Simulation summary

r²SCAN predicts that rock-salt SrO in Fm-3m has a B0 of 94 GPa. When it is measured, the bulk modulus is 87.3 GPa (298 K, adiabatic).